Crystal & Symmetry & Case & Method & Result \\
\hline
NaAgMoCl6 & P-31c & - & DFT-HSE06 & max abs(m) in Mo atomic spheres 1.41 μ_B \\
tetragonal MgAg$_{2}$In & #123 & - & DFT-r2SCAN & average QTAIM atomic volume of Mg 6.2 Å^3; average QTAIM atomic volume of Ag 24.2 Å^3; average QTAIM atomic volume of In 21.4 Å^3 \\
monoclinic BiHgSbS$_{4}$ & #12 & Mössbauer hyperfine parameters of 121Sb & r²SCAN+rVV10 & Sb Mössbauer isomer shift with respect to InSb -6.93 mm/s; e²qQ for Sb 9.03 mm/s; EFG tensor eigenvalue V$_{zz}$ for Sb -20.6 ×10²¹ V/m²; antimony electric field gradient (EFG) asymmetry parameter 0.03 \\
trigonal YMgNi$_{2}$Ga$_{2}$ & #164 & - & DFT-r2SCAN & B$_{0}$ 100 GPa \\
PtCu8Au2 & Immm & - & DFT-r2SCAN & Im ε$_{inter}$ at ħω = 3 eV 8.8; Im ε$_{inter}$ at ħω = 5 eV 4.7 \\
triclinic C$_{3}$H$_{8}$Cl$_{5}$N$_{2}$NaO$_{2}$Os & #2 & - & r²SCAN+rVV10 & effective mass m$_{n}$* for electrons 10° away from [1$\bar{1}$$\bar{1}$] 23 m_e \\
Li3Y2USe6 & C2/m, #12 & - & DFT-r2SCAN & nearest-neighbour bond length d(Li–Se) 2.79 angstrom; nearest-neighbour bond length d(Y–Se) 2.87 angstrom; nearest-neighbour bond length d(U–Se) 2.93 angstrom \\
trigonal AgIrSbO$_{6}$ & #163 & - & DFT-r2SCAN & average QTAIM charge of Ag 0.99 e; average QTAIM charge of Ir 2.16 e; average QTAIM charge of Sb 2.97 e; average QTAIM charge of O -1.02 e \\
orthorhombic Ca$_{3}$Ru$_{2}$Ga$_{9}$ & #71 & - & DFT-r2SCAN & Ru 4d PDOS per atom integrated over occupied states 7.6; band center ε_4d − E$_{F}$ of occupied Ru states -1.95 eV; Ga 4s PDOS per atom integrated over occupied states 1.1; band center ε_4s − E$_{F}$ of occupied Ga states -6.80 eV; Ga 4p PDOS per atom integrated over occupied states 2.3; band center ε_4p − E$_{F}$ of occupied Ga states -3.23 eV \\
tetragonal TiTa$_{2}$Mo & #123 & - & DFT-r2SCAN & mean atomic volume 17.1 Å³/atom \\
Cr2NiRh2 & C2/m & - & DFT-r2SCAN & Im ε$_{inter}$ at ħω = 3 eV 19; Im ε$_{inter}$ at ħω = 5 eV 7.3 \\
tetragonal MgRh$_{2}$IrC & #123 & - & DFT-r2SCAN & mean atomic volume 13.2 Å³/atom \\
monoclinic LaAg$_{2}$F$_{6}$ & #12 & - & DFT-r2SCAN & average QTAIM charge of Ag 1.05 e; average QTAIM charge of La 2.39 e; average QTAIM charge of F -0.75 e \\
tetragonal Sr$_{2}$Pt$_{3}$ZnAl$_{4}$ & #115 & - & DFT-r2SCAN & Fermi-level DOS projected onto Sr 4d orbitals (per eV per Sr atom) 0.58; Fermi-level DOS projected onto Pt 5d orbitals (per eV per Pt atom) 0.26; Fermi-level DOS projected onto Zn 3d orbitals (per eV per Zn atom) 0.015; Fermi-level DOS projected onto Al 3p orbitals (per eV per Al atom) 0.59 \\
triclinic C$_{18}$H$_{10}$Cl$_{2}$N$_{2}$O$_{2}$ & #2 & - & r²SCAN+rVV10 & 24 component of the elastic stiffness tensor in Voigt notation -3.8 GPa; 25 component of the elastic stiffness tensor in Voigt notation -0.2 GPa; 26 component of the elastic stiffness tensor in Voigt notation 20.0 GPa; 34 component of the elastic stiffness tensor in Voigt notation -1.8 GPa; 35 component of the elastic stiffness tensor in Voigt notation 10.3 GPa; 36 component of the elastic stiffness tensor in Voigt notation -3.3 GPa \\
monoclinic Rb$_{2}$ZnPt$_{2}$O$_{6}$ & #12 & - & r²SCAN with spin–orbit coupling & spin-splitting energy ΔE (VB) 0.00 meV; valence-band spin-splitting strength α$_{v}$ 0.00 eV Å; spin splitting of the conduction band 0.00 meV; spin-splitting parameter α of the conduction band 0.00 eV Å \\
orthorhombic ZrAlSb$_{2}$ & #38 & - & DFT-r2SCAN & B$_{0}$ 82 GPa \\
trigonal Ba$_{3}$Tb$_{2}$IrO$_{9}$ & #164 & - & DFT-r2SCAN & O 2p PDOS per atom integrated over occupied states 5.0; occupied O 2p band center relative to the valence band maximum -2.00 eV \\
monoclinic magnesium gallium sulfide & #15 & - & DFT-HSE06 & calculated minimum direct energy gap 3.22 eV; calculated band gap with SOC 3.22 eV \\
monoclinic Sr$_{8}$ZnIn$_{2}$ & #12 & - & DFT-r2SCAN & 44 component of the elastic stiffness tensor in Voigt notation 17.7 GPa; 55 component of the elastic stiffness tensor in Voigt notation 8.2 GPa; 66 component of the elastic stiffness tensor in Voigt notation 17.3 GPa; 15 component of the elastic stiffness tensor in Voigt notation -2.7 GPa; 25 component of the elastic stiffness tensor in Voigt notation 0.5 GPa; 35 component of the elastic stiffness tensor in Voigt notation -1.6 GPa \\
orthorhombic Fe$_{5}$CoGa$_{2}$ & #55 & - & DFT-r2SCAN & Ga 4p PDOS per atom integrated over occupied states 2.7; band center ε_4p − E$_{F}$ of occupied Ga states -4.13 eV \\
tetragonal ScZr$_{2}$TaO & #123 & - & DFT-r2SCAN & density of states at the Fermi energy including spin-orbit interaction 0.60 per eV per atom; cohesion energy calculated with SO coupling 6.28 eV per atom \\
chalcopyrite lithium gallium ditelluride & #122 & - & r²SCAN+rVV10 & occupied Te 5p band center relative to the valence band maximum -1.85 eV \\
ZnScInTe3 & Pnma & - & r²SCAN+rVV10 & average QTAIM atomic volume of Zn 15.2 Å^3; average QTAIM atomic volume of Sc 12.0 Å^3; average QTAIM atomic volume of In 28.1 Å^3; average QTAIM atomic volume of Te 39.0 Å^3 \\